Crystal; Symmetry; Case; Functional; Remark; Result
Cd5MgS2Te4; P3m1; P_Te (site 3 of 4), substituted fraction x = 1/12; BEEF-vdW; doubtful; "net spin magnetisation per cell 0.273 Bohr magnetons; maximum local spin moment 0.032 Bohr magnetons"
GaSnCsF6; P1; F_i^{0}, 27 atoms/cell; PBEsol; -; net spin magnetisation per cell 1 Bohr magnetons
AgAuC4N4; P2/c; Se_N (site 2 of 2), substituted fraction x = 1/16; r2SCAN; -; "net spin magnetisation per cell 1 Bohr magnetons; maximum local spin moment 0.195 Bohr magnetons"
In5GaAl2As8; Pm; neutral In vacancy (site 3 of 5), 32-atom cell; PBEsol; doubtful; "net spin magnetisation per cell 0.408 Bohr magnetons; maximum local spin moment 0.092 Bohr magnetons"
stannite CZGeS; I-42m; Ir_Cu, substituted fraction x = 1/8; AM05; doubtful: the moment doesn't fit the electron count, so bands are partly filled on this k-mesh; "net spin magnetisation per cell 0.678 Bohr magnetons; maximum local spin moment 0.333 Bohr magnetons"
tetragonal tungstia; P4/nmm; Ir_W, substituted fraction x = 1/8; PBEsol+SOC; doubtful: the moment doesn't fit the electron count, so bands are partly filled on this k-mesh; "net spin magnetisation per cell 1.451 Bohr magnetons; maximum local spin moment 0.536 Bohr magnetons; max. abs. orbital moment on a single atom 0.180 Bohr magnetons"
Cu4In3AlO8; C2/m; neutral In vacancy (site 1 of 2), 32-atom cell; PBEsol; -; "net spin magnetisation per cell 3 Bohr magnetons; maximum local spin moment 0.320 Bohr magnetons"
La2W2O9; P-1; Mo substituting for La (site 1 of 2), 1 in 4; PBEsol; -; "net spin magnetisation per cell 3 Bohr magnetons; maximum local spin moment 1.588 Bohr magnetons"
MnCd4S4Se; I-4; P_S, dopant: P, 8.33%; TASK; -; "net spin magnetisation per cell 14 Bohr magnetons; maximum local spin moment 4.421 Bohr magnetons"
Zn4Mg2S3Se3; Cm; V_Zn^{0} (site 4 of 4), 24 atoms/cell; PBEsol; doubtful; "net spin magnetisation per cell 0.125 Bohr magnetons; maximum local spin moment 0.025 Bohr magnetons"
Sr2ScNbO6; P21/c; Cl substituting for O (site 2 of 3), 1 in 24; PBEsol; doubtful; "net spin magnetisation per cell 0.086 Bohr magnetons; maximum local spin moment 0.014 Bohr magnetons"
SrPuO4; R-3m; Ta substituting for Pu, 25% Ta; PBEsol+U; -; "net spin magnetisation per cell 5 Bohr magnetons; maximum local spin moment 2.250 Bohr magnetons"
AlSc7N8; P2/m; V_Sc^{0} (site 3 of 5), 32 atoms/cell; r2SCAN+rVV10; doubtful: the moment doesn't fit the electron count, so bands are partly filled on this k-mesh; "net spin magnetisation per cell 2.518 Bohr magnetons; maximum local spin moment 0.378 Bohr magnetons"
Nb2ZrMgO8; C2; Mg_Nb^{0} (site 1 of 2), 24 atoms/cell; optB86b-vdW; -; "net spin magnetisation per cell 2.999 Bohr magnetons; maximum local spin moment 0.566 Bohr magnetons"
open-framework elemental silicon (Si24); -; vanadium at a substitutional site (site 2 of 3), substituted fraction x = 1/36; PBEsol; -; "net spin magnetisation per cell 1 Bohr magnetons; maximum local spin moment 1.040 Bohr magnetons"
8H-ZnS; P63mc; I substituting for S (site 4 of 4), 12.5% I; PBEsol+U; doubtful: the moment doesn't fit the electron count, so bands are partly filled on this k-mesh; "net spin magnetisation per cell 0.619 Bohr magnetons; maximum local spin moment 0.141 Bohr magnetons"